First-principles data

crystal; space group; case; functional; DOS near EF (about ±0.2 eV) [states/eV per atom]
TaCuZn2; P4mm; (110) facet, t_film = 5.9 Å; vdW-DF-cx; 0.451